DFT results

1. O interstitial near the amorphous Al₂O₃/bixbyite In₂O₃(001) interface, in a-Al₂O₃ 2.7 Å from interface 2, nearest neighbours 1 Al + 1 In + 1 O when q = +2, 2 Al + 2 In when q = -2: DFT-HSE06 (remark: one site in one model; a metastable level; includes a wider rearrangement of the stack; the defect moves or rebonds away from this site; not converged with the cell's size; its depth differs with its charge; this method missed its lab check) transition level above valence band of bixbyite In2O3 (-1/-2) 2.57 eV, transition level below conduction band of bixbyite In2O3 (-1/-2) 0.03 eV, transition level above valence band of amorphous Al2O3 (-1/-2) 2.22 eV, transition level below conduction band of amorphous Al2O3 (-1/-2) 3.22 eV